| compound | symmetry | functional | result |
|---|---|---|---|
| CuCrF5 | C2/m, No. 12 | r²SCAN+U | electron effective mass mn* (density of states) 12 m0; effective conduction band density of states (300 K) 1e+21 cm⁻³; energy difference from the first conduction band to the next with the same spin 1.73 eV; mh* 8.2 m0; hole DOS mass mdh 12 m0; valence-band effective DOS at 300 K 1.1e+21 cm⁻³ |
| La2IrAl3 | R-3m, No. 166 | r2SCAN | La 5d PDOS at EF (states/eV/La atom) 0.45; La 4f PDOS at EF (states/eV/La atom) 0.064; Ir 5d PDOS at EF (states/eV/Ir atom) 0.34; Al 3p PDOS at EF (states/eV/Al atom) 0.16 |